Calculated properties

PBEsol gives Fe3W7N12 (C2/m, no. 12) a theoretical density of 12.29 g/cc and a D(EF) of 0.40 per eV per atom.
r²SCAN+U gives MnF3 (P6/mmm, no. 191) a maximum atomic magnetic moment μ_max of 3.47 Bohr magnetons, a spontaneous magnetization of 0.76 T, an unsigned degree of spin polarisation at EF of 100 % and an energy advantage of parallel spin alignment over the best alternative arrangement of 18 meV per magnetic atom. When MnF3 (monoclinic, C2/c) is measured, the ordered moment is 4 μB (for Mn, 4.2 K).